{"formula": "B1 CaSe", "case": "at 0.5 GPa", "xc": "GGA-PBE", "electron effective mass [electron masses]": 0.40}